We ran r²SCAN+rVV10 on a BaSnF6(10-10) [R-3]/HfZrO4(001) [P21] [ferroelectric hafnia (100)] junction and found that its work of separation is 1.34 J m⁻², its shortest nearest-neighbour distance across the interface is 1.99 Å and its dipole-induced potential shift at the interface is -0.841 eV. When an In(110) [I4/mmm]/VB(010) [Cmcm] junction is calculated with r²SCAN+rVV10, the work of separation is 3.04 J m⁻², the shortest nearest-neighbour distance across the interface is 2.66 Å and the contact potential difference Φ(In) − Φ(VB) is 0.130 eV. We ran r²SCAN+rVV10 on a Rh(110) [Fm-3m]/Nb(110) [Im-3m] junction, lattice match 2 and found that its work of separation is 5.78 J m⁻², its shortest nearest-neighbour distance across the interface is 2.55 Å and its contact potential difference Φ(Rh) − Φ(Nb) is -0.156 eV. When Li2Sn3Sr2 (Cmcm) is calculated with r2SCAN, the G is 22 GPa and the modulus of elasticity is 55 GPa. When a ZnSnP2(110) [I-42d]/BeTe(110) [F-43m] junction is calculated with r²SCAN+rVV10, the work of separation is 1.53 J m⁻², the shortest nearest-neighbour distance across the interface is 2.12 Å and the dipole-induced potential shift at the interface is 0.117 eV. We ran r²SCAN+rVV10 on a Te3SeO8(001) [P-1]/CaCrO4(100) [I41/amd] junction and found that its work of separation is 0.369 J m⁻², its shortest nearest-neighbour distance across the interface is 2.48 Å and its dipole-induced potential shift at the interface is -0.990 eV. When Ag(111) on an In2O3(11−20) (corundum structure) substrate is calculated with r²SCAN+rVV10 with HSE06 band edges, the n-type SBH is -0.403 eV. In the lab, Ag on In2O3 shows a Schottky barrier for electrons of 0.22 eV (single crystal, melt-grown, cleaved in ultrahigh vacuum). When AlHf4N3 (P63/mmc) is calculated with r2SCAN, the total magnetic moment per atom is 0.00 Bohr magnetons per atom.